First-principles data

Formula & Functional & Remark & Valence-band offset (film minus the substrate) [eV] & Conduction-band offset (film minus the substrate) [eV] \\
\hline
AgGaS2(101)/LaOF(001) interface & r2SCAN+rVV10 with HSE06 band edges & - & 1.29 & -2.83 \\
RbLaSe2(10-11)/InGaAs2(100) [zincblende (110)] interface & r2SCAN+rVV10 with HSE06 band edges & - & -1.11 & 1.20 \\
P63/mmc GaSe(0001) on R-3m RbHoSe2(0001) & r2SCAN+rVV10 with HSE06 band edges & 4f levels left out & -1.60 & -2.37 \\
InGaP2(100) [zincblende (110)]/SiO2(100) [P4_12_12] interface & r2SCAN+rVV10 with HSE06 band edges & - & 3.15 & -2.63 \\
hexagonal MoS2(0001)/CsF(100) interface & r2SCAN+rVV10 with HSE06 band edges & - & 1.10 & -4.80 \\
TlF(100)/GeAsSe(001) interface & r2SCAN+rVV10 with HSE06 band edges & - & -0.18 & 1.04 \\
Cu2ZnGeSe4(001)/zinc-blende BN(100) interface & r2SCAN+rVV10 with HSE06 band edges & - & 0.96 & -4.03 \\
trigonal SiO2(10-10)/cubic ZrO2(110) interface & r2SCAN+rVV10 with HSE06 band edges & - & -0.08 & 2.78 \\